Task: estimate the DFT (PBE) result for gadolinium aluminate (R-3c, no. 167) (under uniaxial strain of +2% in the [1-100] direction).
Answer: largest local spin magnetic moment μ_spin 6.780 μB
As measured, unstrained GdAlO3 (Pnma) has an ordered moment of 6.1 μB (for Gd, below 0.83 of the Néel temperature, neutron diffraction).

Q: What does DFT (PBE) give for Hf3Co3Ge2Si (P21/m, no. 11)?
A: The largest local spin magnetic moment μ_spin is 0.100 μB.

Q: What does r2SCAN meta-GGA give for InCr3O6 (R3, no. 146)?
A: The largest local spin magnetic moment μ_spin is 2.950 μB.

Task: estimate the DFT-LDA result for paraelectric hexagonal YMnO3 (P63/mmc) (+2% biaxial strain in the (10-10) plane).
Answer: largest local spin magnetic moment μ_spin 3.916 μB
As measured, unstrained YMnO3 (hexagonal YMnO3 type, P63cm) has an ordered moment of 3.5 μB (for Mn, neutron diffraction).